PBEsol run on BaBiO2Br (space group I4mm, tetragonal) (remark: without LO-TO splitting) finished: highest Γ-point phonon frequency = 409 cm-1